Cs4Co3F10 [P-1]
functional: r²SCAN+U
net magnetization: 0.00 μB/atom